Computed values

Within r2SCAN+rVV10 with HSE06 band edges, ZnSiO3(100) with an Au(111) overlayer (remark: this method failed a lab check: a barrier's change between two metals on one substrate) is found to have an n-type Schottky barrier height of 3.00 eV and a p-type Schottky barrier height of 2.55 eV. Within r2SCAN with HSE06 band edges, ScAs on an AlGaAs2(001) substrate (remark: this method failed a lab check: a barrier's change between two contacts on one III–V crystal; this method failed a lab check: a barrier's change between two nitrides or other such compounds on Si or Ge) is found to have an n-type Schottky barrier height of 1.32 eV and a p-type Schottky barrier height of 0.420 eV. Sb on a Si(111) substrate was studied in r2SCAN with HSE06 band edges, where its n-type Schottky barrier height equals 0.353 eV and its p-type Schottky barrier height equals 0.766 eV. Measurements on Sb on Si find a Schottky barrier for electrons of 0.3 eV (100 to 200 K, n-type, polycrystalline contact, (111) and (100) faces, C-V) and a Schottky barrier for holes of 0.6 eV (single crystal, (111) face, p-type Si, Sb thickness in monolayer regime, synchrotron core-level spectroscopy). monolayer PtSe2 on Os(10-10) was studied in r2SCAN+rVV10 with HSE06 band edges (remark: the sheet didn't stay whole; this method failed a lab check: a barrier's change between two contacts, against spectra), where its n-type Schottky barrier height equals 1.30 eV and its p-type Schottky barrier height equals 0.439 eV. Within r2SCAN+rVV10 with HSE06 band edges, Pm-3m NdCd(110) on P2/c InTaO4(110) (remark: this method failed a lab check: a barrier's change between two metals on one substrate; 4f levels left out) is found to have an n-type Schottky barrier height of 1.05 eV and a p-type Schottky barrier height of 4.31 eV. Within r2SCAN+rVV10 with HSE06 band edges, Na3OCl(100) with a TiN(100) overlayer, fit 2 (remark: this method failed a lab check: a barrier's change between two metals on one substrate) is found to have an n-type Schottky barrier height of 0.107 eV and a p-type Schottky barrier height of 3.55 eV. Within r2SCAN+rVV10 with HSE06 band edges, Fm-3m Ag(100) on P4/nmm BaHfN2(001) (remark: this method failed a lab check: a barrier's change between two metals on one substrate) is found to have an n-type Schottky barrier height of 1.06 eV and a p-type Schottky barrier height of 1.08 eV. Within r2SCAN+rVV10 with HSE06 band edges, P63/mmc Hf3Al3C5(0001) on I4/m CsAgO(110) (remark: this method failed a lab check: a barrier's change between two metals on one substrate) is found to have an n-type Schottky barrier height of -0.0486 eV and a p-type Schottky barrier height of 2.78 eV. Within r2SCAN+rVV10 with HSE06 band edges, YAlO3(100) with a NiAs(10-10) overlayer (remark: this method failed a lab check: a barrier's change between two metals on one substrate) is found to have an n-type Schottky barrier height of 5.01 eV and a p-type Schottky barrier height of 2.35 eV. Within r2SCAN+rVV10 with HSE06 band edges, Fm-3m LaSe(100) on R-3m KNdS2(10-14) (remark: this method failed a lab check: a barrier's change between two metals on one substrate; 4f levels left out) is found to have an n-type Schottky barrier height of 0.307 eV and a p-type Schottky barrier height of 2.77 eV. Ba2HfS4(001) with a TiN(100) overlayer was studied in r2SCAN+rVV10 with HSE06 band edges (remark: this method failed a lab check: a barrier's change between two metals on one substrate), where its n-type Schottky barrier height equals -0.0846 eV and its p-type Schottky barrier height equals 1.71 eV. monolayer GaSe on a CoSi2(111) electrode was studied in r2SCAN+rVV10 with HSE06 band edges (remark: this method failed a lab check: a barrier's change between two contacts, against spectra), where its n-type Schottky barrier height equals 1.75 eV and its p-type Schottky barrier height equals 1.24 eV.